DFT results

[r²SCAN ΔSCF on r²SCAN+rVV10 geometries] adsorbate-free Pt (111) facet, surface Pt atom (bonded to 8 Pt, and to Al of the adsorbate; level with the adsorbate-free surface's top heavy atom; one of 3 alike) beside the adsorbed product of the step AlMe2* → AlMe* + Me* (earlier: AlMe3 monomer dissociates at its bond to Me), adsorption density 0.94 nm⁻² (remark: its lab check passed, but had no case like this; one Me had left the Al atom beforehand, which the equation doesn't show; the program warned about the relaxation's electronic state; the product may have lower forms): Pt 4f7/2 core-level binding energy relative to E_F (calibrated against one experimental peak) = 70.79 eV, binding energy offset of the platinum 4f7/2 photoemission peak from the substrate's own peak = -0.28 eV, initial-state contribution to the substrate-referenced platinum 4f7/2 binding-energy shift = -0.46 eV, final-state (screening) contribution to the Pt 4f7/2 binding energy shift from the substrate line = 0.18 eV
[HSE06] cubic Y2O3 [#206], Al_Y–V_O center, charge +1, spin 1/2, on the Y site with 6 O at a mean 2.28 Å, about C1 symmetry, nucleus: Y with 5 O at 2.20 to 2.34 Å, 4.1 Å from the atom with the most spin (remark: hardly checked against measurements for such a metal; the orbital term is left out, and may be large; the isotropic part lacks core polarization): ⁸⁹Y isotropic hyperfine coupling constant = -72.7 MHz, ⁸⁹Y dipolar hyperfine coupling constant T (A∥ = A_iso + 2T) = -4.99 MHz
[r2SCAN] amorphous In-Ga oxide (In:Ga = 1:2), O atom (bonded to 3 Ga; 2.58 Å from the defect) at an O vacancy holding two H (charge 0; as two H on metals; the missing O was bonded to 2 Ga; nearest metals Ga at 1.7 Å, Ga at 1.9 Å, Ga at 2.6 Å, In at 3.4 Å and In at 3.5 Å) (remark: such values missed their lab check; a learned potential made the glass; includes a lasting rearrangement of the glass): C_Q (e²qQ/h) of ¹⁷O = 4.70 MHz, asymmetry parameter η of the electric field gradient tensor = 0.76
[LAK + Landauer transport] W solute at the fcc Ir Σ3 (112)[1-10] STGB, occupying Ir lattice sites, 5.52 solutes per nm² (remark: the same calculation in r2SCAN missed its lab check on pure metals' clean boundaries; the solute hardly binds there; the solute's site lies off the boundary plane; may not be converged): additional specific resistance due to the solute = 0.251 fΩ m², specific resistance = 0.854 fΩ m², average electron reflection coefficient = 62.7 %, Landauer conductance per unit area = 0.7341 ×10¹⁵ S/m²
[ωB97M-V//r²SCAN+rVV10] fluorinated (110) surface of rutile TiO2 carrying 5.2 F/nm² in terminal positions and 5.2 F/nm² in bridging positions, etch step *TiF + *O + HF(g) + H2O(g) → *TiF-F + *O-H + H2O(g) (HF splitting its H-F bond over TiF and O, with H2O as the proton's relay), surface area of 1.15 nm² per cell (remark: not checked against measurements; an adsorbed atom ends beneath the surface; other bonds change too; sensitive to the slab's thickness; the surface is metastable, as it has a lower form): lowest reaction energy found among the sites, separated reactants to separated products = 0.15 eV
[PBE0-D3(BJ)/SMD//B3LYP-D4] the aqueous cleavage of the W-O bond of WO2(OH)-OWO2OH (a cluster model of WO3) by HF2⁻, 3 further explicit waters, etchant at 1 mol/L, a path on which the metal first binds the new group (remark: this method missed its lab check; includes the metal's uptake of water; the metal may hold too few waters; forms with a further bridge, which can be much lower, were left out): G(product complex) − G(separated reactants) at 25 °C = -56.3 kJ mol⁻¹
[r²SCAN+rVV10] bare (0001)-oriented Ru, band of the antisymmetric W-F stretch of F bonded to W (one mode per cell) at the reacting site after the step WF5* → WF4* + F* (earlier: WF6 dissociates at its bond to F), in-plane cell area of 1.0 nm² (remark: not checked against measurements; the product may have lower forms): integrated IR absorption intensity per cell, polarised along the surface normal = 0.7 km/mol
[r²SCAN+rVV10] HfF4 (100) surface, ligand transfer F* + HBr → Br* + HF, which hands Br to a top Hf atom (originally bonded to 6 F), surface area of 1.52 nm² per cell: net Bader charge on the reacting Hf atom at the saddle point = 2.89 e, net Bader charge on the reacting F atom at the saddle point = -0.70 e, net Bader charge on the reacting H atom at the saddle point = 0.45 e, net Bader charge on the reacting Br atom at the saddle point = -0.38 e
[rev-vdW-DF2] reaction RhCp(CO)2* + O* → Rh(cyclo[CCHCHCHCH])(CO)2* + OH* on Rh(211) precovered with 7.9 O per nm², in-plane cell area 1.78 nm² (remark: the barrier may be too high, as the path starts above the reactants' lowest state; the layer rearranges into a higher form than its reference, and a lower one may exist): length of the breaking C-H bond in the transition state = 1.43 angstrom, d_TS(H-O), forming bond = 1.25 angstrom, modulus of the imaginary harmonic frequency of the transition structure on a rigid slab = 1519 1/cm, net QTAIM charge on the adsorbate in the transition state = -0.70 e, ZPE correction to the forward barrier = -0.16 eV
[RPBE on r²SCAN geometries] Ta2N [#162], Os diffusion by exchange with a vacancy, Ta-site substitutional–vacancy pair, vacancy also on the Ta site (remark: not checked against measurements; activation energies built on it missed their lab check): migration barrier within the (001) plane = 3.25 eV, upper bound on the 3D migration barrier = 3.44 eV, E_saddle,max (solute hops) − E_min (solute–vacancy pair) = 3.09 eV
[PBE0-D3(BJ)/SMD//B3LYP-D4 with no outer waters] complexation equilibrium [VO(H2O)5]²⁺ + C5H7O2⁻ ⇌ [VO(C5H7O2)(H2O)3]⁺ + 2 H2O in water, ligand, in any protonation state: acetylacetonate (remark: the same calculation in ωB97M-V/SMD missed its lab check; the method's mean absolute error on like measurements is 10.0 log units): log10 K_assoc at T = 25 °C = 23.8
[r2SCAN] Mn at the coincidence interface of Rh(111) with Ti(0001), one solute atom per 1.00 nm², matched at 16:13 surface cells, rotated by 13.9°, Ti strained by 1.6% and 1.6% (remark: not checked against measurements; an idealized interface, with no sites tried inside the Ti): segregation energy at the most stable site, relative to a substitutional site in bulk Rh (negative = favorable segregation) = -0.04 eV
[r²SCAN+rVV10//rev-vdW-DF2] surface reaction SiHCl3_ad → SiCl3_ad + H_ad on Si-terminated MoSi2(112) (tetragonal phase) in the presence of 5.6 coadsorbed I per nm², in-plane cell area 1.24 nm² (remark: the same calculation in rev-vdW-DF2 missed its lab check on clean surfaces' barriers; the surface itself rearranges; the barrier may be too high, as the path starts above the reactants' lowest state; the layer rearranges into a higher form than its reference, and a lower one may exist; the search may have missed a lower arrangement of the layer): intrinsic activation energy of the surface step, from the adsorbed reactant = 2.41 eV
[ωB97M-V/SMD//B3LYP-D4] combined attack of HF and H3O⁺ on a Si(OH)3-NHBH2 cluster representing SiBN with Si–N bond rupture in aqueous medium, explicit solvation by 3 extra waters, 1 molar etchant in preassociated form, associative channel (remark: this method missed its lab check): complexation free energy at 25 °C (reactant complex minus separated reactants) = 17.6 kJ mol⁻¹
[r²SCAN+rVV10] (101) surface of α-cristobalite SiO2 with 4.9 Q³ silanols/nm², band of the Hf-O stretch of OH bonded to Hf (one mode per cell) at the reacting site before the step Hf-O-H* + Zr(NMe2)4 → Hf-O-Zr(NMe2)3* + HNMe2 (earlier: HfCl4 binds at O-H and loses Cl as HCl, then H2O replaces the grafted group's Cl with OH, releasing HCl (three times)), in-plane cell area of 1.6 nm² (remark: not checked against measurements; less sure, as it couples to atoms that were held): integrated IR absorption intensity per cell, polarised along the surface normal = 100 km/mol
[r2SCAN] CuAl2 [#140], S at a vacancy of Al near Al on Cu's site: Δr(S, nearest ideal Al site) = 1.17 angstrom